First-principles data

vdW-DF-cx run on SnSiO4(001) surface [No. 113], 11.9-Å-thick slab finished: VBM depth below vacuum = 5.31 eV
DFT (PBE) run on HfSiO4 [Cmmm], (010) surface, 13.0 Å film (remark: doubtful: it includes the strain energy of another functional's geometry) finished: specific surface energy = 1.25 J/m2